Calculated properties

- hexagonal ScBC (space group P6$_3$/mmc, No. 194): DFT-LDA calculated band gap 0.0 eV